DFT results

compound & symmetry & system & experimental value & method & remark & result \\
\hline
baddeleyite-type titanium(IV) oxide & #14 & (010) plane strained biaxially by -0.5% & unstrained TiO2 (phase not stated): band gap = 3.2 eV & DFT (PBEsol) & - & computed E$_{gap}$ 2.2 eV \\
SnO & - & sheet, +4% uniaxial strain along a shortest lattice vector & - & DFT (PBE) & - & strain energy E$_{s}$ -0.704 meV per atom; σ$_{2D}$ (uniaxial, tensile positive) -0.143 N/m \\
CdHgZn$_{3}$Te$_{5}$ & #9 & - & - & Stillinger-Weber (force field) & - & transverse acoustic velocity v$_{T}$ in polycrystalline form 1.732 km/s; Debye characteristic temperature from elastic data 185.2 K \\
Ta$_{4}$WS$_{8}$ & #164 & - & - & MACE-MPA-0 (machine-learned potential) & doubtful: it includes the strain energy of another functional's geometry & E$_{form}$ -0.9 eV/atom \\
FeNiB$_{2}$ & #38 & +0.75% [001]/[010] shear strain & - & WC & - & total magnetic moment per atom 0.2 μB/atom \\
CdZn$_{4}$S$_{5}$ & #160 & +2.4% biaxial strain in (10$\bar{1}$0), no Poisson relaxation & - & DFT (PBEsol) & - & average distance from each atom to its closest neighbor 2.376 Å; shortest bond length from Zn to its first coordination sphere 2.355 Å; maximum first-shell bond length around zinc 2.385 Å \\
TaNb$_{2}$Ru$_{9}$ & #65 & - & - & PET-OMat-S (machine-learned potential) & - & lowest zone-center optical phonon frequency (negative if imaginary) 72.60 cm^-1 \\
TmEr$_{4}$Ni$_{2}$Sn & #140 & - & - & DFT (PBE) & - & volume 24 Å³/atom \\
Cd$_{6}$SSe$_{3}$Te$_{2}$ & #156 & - & - & r2SCAN meta-GGA & - & volume 30 Å³/atom \\
Pb$_{2}$Si$_{2}$CGe$_{3}$ & #6 & - & - & DFT (PBEsol) & - & E$_{form}$ 0.4 eV/atom \\
CoAg2Cu & P2/m & - & - & MACE-MPA-0 (machine-learned potential) & without LO-TO splitting & highest Γ-point phonon frequency 211 cm^-1 \\
RuNiGa$_{2}$ & #123 & - & - & DFT-LDA & - & E$_{form}$ -0.4 eV/atom \\
NaCd & #59 & under uniaxial strain of -1.2% in the [100] direction & - & DFT (PBEsol) & - & maximum first-shell bond length around sodium 3.463 Å; mean lateral strain ε$_{lat}$ 0.207 % \\
barium dibromide (BaBr$_{2}$) & #189 & in the unit cell of BaCl$_{2}$ & - & DFT (PBEsol) & - & computed minimum direct band gap 3.428 eV \\
Sc3InN4 & Pmmm & +4.5% shear strain between [100] and [010] & - & PET-MAD-S 1.6+D3(BJ) (machine-learned potential) & - & strain energy E$_{s}$ 11.27 meV per atom; shear stress τ 7.017 GPa \\
Hg4SeTe3 & R3m & +1% uniaxial strain along [0001] & - & MACE-MPA-0+D3(BJ) (machine-learned potential) & - & volume 34 Å³/atom \\
Au3Cd2 & C2/m & +1% uniaxial strain along [010] & - & DFT (PBEsol) & - & a 9.089 Å; unit-cell parameter b 4.189 Å; lattice constant c 6.444 Å; theoretical density 15.10 g/cm^3; average distance from each atom to its closest neighbor 2.874 Å; shortest bond length from Cd to its first coordination sphere 2.871 Å \\
Pb$_{2}$MgS$_{2}$Se & #156 & - & - & DFT (PBEsol) & - & lowest zone-center optical phonon frequency (negative if imaginary) 48.52 cm^-1 \\
indium orthoniobate (InNbO$_{4}$) & #65 & - & - & HSE06@PBE & - & computed E$_{gap}$ 4.1 eV \\
WMo & #65 & (010) plane strained biaxially by +0.75% & - & EAM (force field) & without LO-TO splitting & highest Γ-point phonon frequency 260 cm^-1 \\
zinc-blende CdSe & F-43m & +2% biaxial strain in the (001) plane & unstrained CdSe (zincblende, F-43m): zone-centre TO phonon = 169 cm⁻¹ (300 K) & DFT (PBEsol) & without LO-TO splitting & highest Γ-point phonon frequency 165 cm^-1 \\
MnFePtNi$_{9}$ & #156 & - & - & DFT (PBE) & - & near-Fermi-level density of states (DOS, window half-width ≈ 0.4 eV) 1.072 states/eV per atom; spin polarisation in the vicinity of the Fermi level -42.30 %; max. atomic spin moment m$_{s}$ 3.238 μ_B \\
KLi$_{6}$BiO$_{6}$ & #166 & under uniaxial strain of +0.5% in the [1$\bar{1}$00] direction & - & DFT (PBEsol) & - & electron effective mass m* 0.49 m₀ \\
KRb3Ni2O4 & Amm2 & +2.4% biaxial strain in the (001) plane, other dimensions held & - & HSE06 hybrid DFT & - & computed E$_{gap}$ 3.9 eV \\
MoNi2Sn & Fm-3m & +1.5% biaxial strain in the (001) plane, other dimensions held & - & DFT (PBE) & - & total magnetic moment per atom 0.3 μB/atom \\
ScGaN$_{2}$ & #166 & under uniaxial strain of +0.75% in the [0001] direction & - & MACE-MPA-0 (machine-learned potential) & - & volume 11 Å³/atom \\
Cu6ZnBi & Pmm2 & +2% biaxial strain in the (010) plane, other dimensions held & - & DFT (PBE) & - & near-Fermi-level density of states (DOS, window half-width ≈ 0.2 eV) 0.303 states/eV per atom; strain energy E$_{s}$ 6.885 meV per atom; ⟨σ$_{∥}$⟩ (tension positive) 3.924 GPa \\
LiNbO3-type magnesium metastannate & - & - & - & rigid-ion Morse (force field) & - & volume 11 Å³/atom \\
hexagonal rubidium nickel trifluoride & #194 & - & saturation moment per atom = 0.152 μB (6H hexagonal perovskite, 4.2 K) & r2SCAN meta-GGA & - & total magnetic moment per atom 0.0 μB/atom \\
TiMo & #12 & - & - & LAK & - & computed E$_{gap}$ 0.0 eV \\
Cr$_{2}$OSeI$_{2}$ & #25 & - & - & rev-vdW-DF2 & - & near-Fermi-level density of states (DOS, window half-width ≈ 0.2 eV) 0.435 states/eV per atom; spin polarisation in the vicinity of the Fermi level 96.92 %; max. atomic spin moment m$_{s}$ 3.118 μ_B \\
Li2TaNbO6 & R3 & - & - & DFT (PBE) & doubtful & electron effective mass m* 2.70 m₀ \\